Calculated properties

We ran ωB97M-V/SMD//B3LYP-D4 with no outer waters on the [Co(C₃H₄N₂)₂(H₂O)₄]3+ cation in aqueous media (octahedral, singlet, ligand bound by 2 ring N, protonated at ring N ×2; ligand, in any protonation state: imidazole) and found that its net atomic charge of cobalt from intrinsic atomic orbitals is 1.43 e, its mean intrinsic atomic orbital charge per imidazole ligand is 0.36 e, its mean net charge per inner-sphere water molecule in the intrinsic atomic orbital basis is 0.21 e and its q_IAO(most positive H) is 0.455 e.